DFT results

We ran r2SCAN-D4//ωB97X-D3(BJ) on the reactant complex of the gas-phase protolysis Al(N(CH3)2)3 + CH3OH → Al(N(CH3)2)2(CH3O) + HN(CH3)2 (singlet) (remark: not checked against measurements) and found that its relative enthalpy at 298 K (vs. separated reactants) is -69.4 kJ mol⁻¹.

We ran RPBE//rev-vdW-DF2 on the reaction Rh(acac)(cod)* → Rh(cyclo[CH2CH2CHCHCH2CHCHCH])(acac)* + H* on Rh(111) (acac: acetylacetonate, cod: 1,5-cyclooctadiene) (remark: this method puts whole depositions too far uphill) and found that its reaction energy with each species adsorbed separately is 0.23 eV.

We ran transition-state theory on ωB97M-V//r2SCAN+rVV10 on the reaction O-H* + SiMe2(NMe2)2 → O-SiMe2(NMe2)* + HNMe2 (SiMe2(NMe2)2 = bis(dimethylamino)dimethylsilane) on amorphous HfO2 with 6.7 OH per nm² (1.19 nm² cell, gas at 10 Pa) (remark: not checked against measurements; one patch of a glass that a learned potential made; other bonds change too) and found that its Arrhenius activation energy for product desorption into the gas phase at 250 °C is 0.50 eV and its log10 of the desorption rate constant of the gaseous product in s⁻¹ at 250 °C is 11.8.

When a Ga atom (bonded to 4 O; 2.77 Å from the defect) at an O vacancy holding two H (charge +2; as one H on metal and a hydroxyl; the missing O was bonded to 3 In; nearest metals In at 2.0 Å, In at 2.2 Å, In at 2.2 Å, Ga at 3.0 Å and Zn at 3.1 Å) in amorphous In-Ga-Zn oxide (In:Ga:Zn = 4:2:3) is calculated with HSE06 on r2SCAN geometries (remark: such values missed their lab check; a learned potential made the glass), the ⁷¹Ga quadrupolar coupling constant C_Q is 13.2 MHz.

When an O atom (bonded to 1 In and 2 Ga at 1.83 to 2.23 Å) in a-InGaZnO (In:Ga:Zn = 2:1:1) (defect-free, quenched sample 3) is calculated with LAK on r2SCAN geometries (remark: such values missed their lab check; a learned potential made the glass), the ¹⁷O QCC (C_Q) is 5.27 MHz.

When thermal ALD of Ru on the Ru(0001) surface from alternating pulses of [RuCl2(CO)3]2 and H2 (doses: 10 Pa for 2 s then 100 Pa for 10 s, with 5 s purges) is calculated with a mean-field microkinetic model on r2SCAN+rVV10//rev-vdW-DF2 (worse than guessing on published processes) (remark: this model missed its lab check; the model has no sink for the precursor's carbon, so any that stays limits growth), the ALD window lower temperature limit, 50–400 °C scan is 175 °C.

We ran PBEsol on Sc/Sb co-substituted anatase TiO2 with 1 Sc and 1 Sb on the Ti sublattice per 8 f.u. (lowest arrangement found, stress-free, space group Cm, the ideal anatase cell's axes a ≤ b, single domain at 0 K and fixed strain) (remark: the same calculation in r2SCAN+rVV10 missed its lab check; a very soft mode makes the permittivity uncertain along one axis; functionals disagree over twofold along one direction; the cell is polar, so this may be a frozen ferroelectric's response) and found that its mean static dielectric constant ε_0 is 257, its static relative permittivity along the a axis is 670, its static relative permittivity along the b axis is 78.8 and its ε_c(0) is 22.3.

We ran transition-state theory on HSE06-D3(BJ)//r2SCAN+rVV10 on the etch step (*Si)2SiCl2 + HCl(g) → (*Si)SiCl3 + *SiH (HCl breaking the Si-Si back bond; once the site has reacted with 1 HCl) on (2×1)-reconstructed Si(100) carrying one Cl on every dimer atom (1.18 nm² cell) (remark: r2SCAN+rVV10 missed its lab check on barriers; includes the strain of a crowded layer) and found that its log10 of the gas-surface reaction rate per open site in s⁻¹ at 1 Torr and 25 °C, gas phase as the initial state is -25.5, its log10 of the gas-surface reaction rate per open site in s⁻¹ at 1 Torr and 250 °C, gas phase as the initial state is -13.5, its log10 of the gas-surface reaction rate per open site in s⁻¹ at 1 Torr and 600 °C, gas phase as the initial state is -7.0, its common logarithm of the elementary-step rate constant in s⁻¹ at 25 °C, referenced to the adsorbed state is -20.2 and its common logarithm of the elementary-step rate constant in s⁻¹ at 250 °C, referenced to the adsorbed state is -7.1.

We ran r2SCAN+rVV10 on wurtzite Al0.67Sc0.33N with Be on 18.8% of the cation sites and compensating vacancies on 6.25% of the N sites (stress-free, one quasi-random Al23Sc16Be9N45 cell) and found that its piezoelectrically stiffened longitudinal sound velocity along the c axis is 8.42 km/s.

We ran LAK on r2SCAN geometries on an O atom (bonded to 3 In at 2.08 to 2.21 Å) in amorphous form of In2O3 (defect-free, quenched sample 2) (remark: such values missed their lab check; a learned potential made the glass) and found that its ¹⁷O QCC (C_Q) is 5.21 MHz.

When the Na_Zn-Mg_Zn associate in wurtzite ZnO (space group P63mc, #186) (charge -1, atom: O with 1 Mg at 1.91 Å, 2 Zn at 1.91 Å and 1 Na at 2.18 Å, 1.9 Å from the defect) is calculated with r2SCAN ΔSCF (remark: such values missed their lab check), the ΔBE(O 1s) vs. defect-free bulk is -1.22 eV, the O 1s BE shift due to initial-state effects, relative to the perfect lattice is -1.56 eV and the core-hole screening component of the oxygen 1s XPS chemical shift vs. the defect-free crystal is 0.34 eV.

We ran r2SCAN+rVV10 + SOC on CO substituting for S in freestanding monolayer 2H-MoS2 (remark: such values missed their lab check) and found that its trap level E_t − E_v (-1/-2) is 2.36 eV, its trap depth E_c − E_t (-1/-2) is -0.63 eV and its (-1/-2) transition level referenced to vacuum is -3.77 eV.

We ran DD-PBE0 on HSE06 geometries on the Ga_Al defect in sapphire (Al2O3) (charge -1, spin 1/2, about C3 symmetry, nucleus: Al with 6 O at 1.81 to 1.99 Å, 3.67 Å from the atom with the most spin, mean of 3 alike) (remark: this charge is never the stable one) and found that its quadrupole coupling constant C_Q(²⁷Al) is -4.00 MHz and its spin-up minus spin-down electron count in the atom's Voronoi cell is 0.002 electrons.

We ran r2SCAN+rVV10 on interstitial N at the coincidence interface of NiAl(110) with two sheets of graphene (one solute atom per 1.04 nm², matched at 9:20 surface cells, rotated by 30°, graphene strained by 0.8% and -1.2%) (remark: not checked against measurements; an idealized interface, with no sites tried inside the graphene) and found that its free-surface segregation energy from an interstitial site in bulk NiAl (negative if bound) (solute on the graphene fracture surface) is 2.97 eV.

When wurtzite GaN with Sc on 41.7% of the cation sites, with the dopants filling adjacent basal planes in turn (stress-free, Ga28Sc20N48 cell, single domain) is calculated with HSE06 (remark: not checked against measurements), the stiffness tensor element c11 is 284 GPa, the stiffness tensor element c12 is 122 GPa, the stiffness tensor element c13 is 116 GPa, the stiffness tensor element c33 is 267 GPa and the stiffness tensor element c44 is 66 GPa.

We ran optB88-vdW//rev-vdW-DF2 on C2H6 on Si-terminated TiSi(210) (b < c < a setting) (remark: the same calculation in rev-vdW-DF2 missed its lab check on binding energies) and found that its harmonic-oscillator adsorption free energy at 10 Pa, 200 °C is 0.65 eV, its harmonic-oscillator adsorption free energy at 10 Pa, 300 °C is 0.86 eV and its harmonic-oscillator adsorption free energy at 10 Pa, 400 °C is 1.06 eV.

We ran harmonic transition-state theory on RPBE//rev-vdW-DF2 on the reaction Si(CH3)3(N(C(CH3)(NCH3))(CH3))* → Si(CH3)2(N(C(CH3)(NCH3))(CH3))* + CH3* on Ir(111) (remark: the reactant is unbound in this method, so this means little) and found that its log10 of the rate constant of the forward reaction in s⁻¹ at 200 °C is 2.0, its log10 of the rate constant of the forward reaction in s⁻¹ at 300 °C is 3.7 and its log10 of the rate constant of the forward reaction in s⁻¹ at 400 °C is 4.9.

When the reaction PH3(g) → PH2* + H* (dissociative adsorption) at neighbouring atoms of two dimers in one row (bare Ge and bare Ge) on 2×1 reconstruction of the clean Ge(001) surface (2.56 nm² cell) is calculated with transition-state theory on RPBE//r2SCAN+rVV10 (remark: r2SCAN+rVV10 missed its lab check on barriers), the common logarithm of the barrier-crossing frequency per free site, in s⁻¹, from the gas at 1 Torr and 300 °C is -0.4, the common logarithm of the barrier-crossing frequency per free site, in s⁻¹, from the gas at 1 Torr and 400 °C is 0.0, the common logarithm of the barrier-crossing frequency per free site, in s⁻¹, from the gas at 1 Torr and 500 °C is 0.3, the log k (base 10, s⁻¹) referenced to the adsorbed state, T = 300 °C is 7.1, the log k (base 10, s⁻¹) referenced to the adsorbed state, T = 400 °C is 7.9 and the log k (base 10, s⁻¹) referenced to the adsorbed state, T = 500 °C is 8.5.

We ran transition-state theory on r2SCAN+rVV10 on a single sulfur atom on the (110) face of molybdenum (remark: this method missed its lab check on barriers) and found that its site-to-site jump frequency per path along the easiest direction at 25 °C is 1.6 s⁻¹, its site-to-site jump frequency per path along the easiest direction at 100 °C is 440 s⁻¹, its site-to-site jump frequency per path along the easiest direction at 250 °C is 260000 s⁻¹ and its site-to-site jump frequency per path along the easiest direction at 400 °C is 8.9e+06 s⁻¹.

We ran r2SCAN+rVV10 on a shorted capacitor of wurtzite GaN (0001) between Si-ended CoSi2(111) electrodes (8 cation planes thick, fluorite-type CoSi2 strained to fit the film, abrupt single-domain model) (remark: the same calculation in HSE06 missed its lab check; an electrode reconstructed; a band edge is near the Fermi level in r2SCAN+rVV10, so carriers may spill into the film; in GaN, electron barriers came out too high and hole barriers too low) and found that its Schottky barrier for electrons Φ_Bn (P away from the contact) is 0.24 eV, its conduction-band offset from the electrode Fermi level (P toward the interface) is 1.17 eV, its hole barrier height for polarization directed away from the interface is 2.05 eV and its hole injection barrier at the electrode to which the polarization points is 1.13 eV.

We ran B2GP-PLYP-D3(BJ)//ωB97X-D3(BJ) on gaseous WMe (name: methyltungsten) (remark: not checked against measurements) and found that its vertical IP is 7.36 eV, its first adiabatic ionization energy is 7.25 eV, its vertical electron affinity (VEA) is 0.75 eV, its EA (adiabatic) is 0.78 eV and its negative-ion vertical detachment energy is 0.77 eV.

We ran LAK on r2SCAN geometries on an O atom (bonded to 1 In and 2 Ga at 1.83 to 2.14 Å) in low-density a-InGaZnO4 (ρ = 4.75 g/cm³) (defect-free, quenched sample 4) (remark: such values missed their lab check; a learned potential made the glass) and found that its ¹⁷O QCC (C_Q) is 4.48 MHz.

When NF3 adsorbate on NH2/NH-terminated β-Si3N4(0001) (6.0 NH2 nm⁻², 6.0 NH nm⁻²) (coverage 0.67 per nm², intact) is calculated with ωB97M-V//r2SCAN+rVV10 (remark: not checked against measurements), the adsorption energy, defined as E(adsorbate/surface) − E(surface) − E(free adsorbate) is -0.28 eV.

We ran r²SCAN on Ta (space group Im-3m, #229) (under a constant hydrostatic pressure of 8 GPa, in shear on (112) along [-1-11], other stresses relaxed, stress and strain counted from the hydrostatic state) and found that its strain normal to the shear plane at 1.4% shear strain is 0.1 %, its strain normal to the shear plane at 3.5% shear strain is 0.3 %, its strain normal to the shear plane at 7% shear strain is 0.5 %, its strain normal to the shear plane at 10.5% shear strain is 0.7 % and its strain normal to the shear plane at 14% shear strain is 0.7 %.